DFT results

compound, symmetry, system, functional, remark, calculated band gap [eV]
ScYInGaN4, "R3m, no. 160", 1/1 superlattice, r²SCANh, -, 2.1
In2AlGaN4, "Pm, no. 6", 2/2 superlattice, DFT-PBEsol, -, 0.8
PbBr2, -, "free-standing 2D crystal, parallel bilayer, Br-on-Br stacking", HSE06@PBE, -, 3.5
Ga6As4BiSb, P-4m2, 1 + 1 superlattice, WC, -, 0.0
SnSeTe, -, "free-standing 2D crystal, parallel bilayer, Te-on-Se stacking", PBE+D3(BJ), -, 0.0
K2CdPbPSb, "Pm, no. 6", 1/1 superlattice, DFT-PBE, doubtful: the gap is so narrow that the bands may be crossed or inverted, 0.1
Ga4N2AsP, P21, 2 + 2 superlattice, optB88-vdW, -, 0.0
InGaTe2, -, sheet, HSEsol, -, 2.0